Simulation summary

With DFT-PBEsol, we obtain for Na2AgAl3O6 (sodium silver aluminum oxide) (space group C2/m, No. 12) (ordered C2/m structure with 56% unlike-atom pairs) an energy relative to the C2/m order with 67% unlike pairs of -3.754 meV/atom.